First-principles data

Q: What does r2SCAN meta-GGA give for a Ti7Ta2O7N2(340) slab (No. 38)?
A: The E_surf is 2.10 J/m².